DFT results

isolated Ru_ad on Ir(111) (biaxial tension, ε = 1.5%); r2SCAN+rVV10 (remark: functionals disagree on its spin); d(ad–Ir), shortest, most stable site 2.45 Å; zad − z_top(clean) at the lowest-energy site 1.79 Å; net atomic charge from Bader analysis at the most stable site 0.32 e; adatom spin moment magnitude (Hirshfeld) at the preferred adsorption site 2.16 μB; E_hcp − E_fcc -0.114 eV